DFT results

Zn(C2H5)2(ads) on O-precovered Ru(0001) with an O areal density of 9.8 × 10^14 cm⁻², slab cell with a surface area of 1.02 nm²
functional: rev-vdW-DF2
remark: it may split as it lands
net adsorbate charge (Bader partitioning of the electron density): 0.31 e
adsorption-induced work function change: -0.95 eV
highest harmonic vibrational frequency of the adsorbate: 3014 cm^-1

Al(C2H5)3 adsorbed on Al-terminated RuAl(100) precovered with 1.9 chd per nm², 1.61 nm² cell, chd: 1,3-cyclohexadiene
functional: rev-vdW-DF2
net adsorbate charge (Bader partitioning of the electron density): -0.34 e
adsorption-induced work function change: -0.07 eV
highest harmonic vibrational frequency of the adsorbate: 3002 cm^-1